Computed values

r2SCAN run on La3Nb8O24 [C2/m], (10-1) surface finished: specific surface energy = 1.0 J/m²
r2SCAN+rVV10 run on ISb(001) [C2/m] finished: specific surface energy = 0.1 J/m²
PBEsol run on CuSb(0001) [P63/mmc] finished: specific surface energy = 0.7 J/m²
r2SCAN run on Fe8Ga(110) [C2/m] finished: specific surface energy = 2.4 J/m²
r2SCAN run on Ag3GaKO12Ta3(01-15) [R-3m] (remark: perhaps lowered by a distortion) finished: specific surface energy = 0.4 J/m²
r2SCAN run on Mo6Ni6C [Fd-3m], (100) surface, no spin finished: specific surface energy = 2.7 J/m²
r2SCAN run on Be2GaGeN5Si(111) [C2221] (remark: may be polar) finished: specific surface energy = 2.6 J/m²
r2SCAN run on NiP [P63/mmc], (10-11) surface, no spin (remark: perhaps lowered by a distortion) finished: specific surface energy = 1.1 J/m²
r2SCAN run on Ca3Ir2(11-20) [R-3] finished: specific surface energy = 0.7 J/m²
r2SCAN run on Rb2Se3V(11-1) [C2/m] finished: specific surface energy = 0.1 J/m²
r2SCAN run on Ge2Rh2Sm(100) [P4/nmm] finished: specific surface energy = 1.4 J/m²
r2SCAN run on AlCo16Ge12Nb16Si3(110) [I-43m], nonmagnetic calculation finished: specific surface energy = 2.6 J/m²
r2SCAN+rVV10 run on FInRa2Sb2(211) [P42/mcm] finished: specific surface energy = 0.6 J/m²
r2SCAN run on As6Ca4Ir7(321) [Im-3m] finished: specific surface energy = 1.3 J/m²
r2SCAN run on O12Tl6W(0001) [R-3] finished: specific surface energy = 0.5 J/m²
r2SCAN run on AsCa3N(010) [Pnma] finished: specific surface energy = 0.9 J/m²